DFT results

Q: What does r²SCAN give for the (103) surface plane of dysprosium nickel arsenide (DyNi2As2) (space group I4/mmm)?
A: The adsorption energy of whole CH4 in r2SCAN is -0.17 eV.

Q: What does r²SCAN give for Zn2Ni9O13 (space group C2/m)?
A: The volume is 9 Å³ per atom.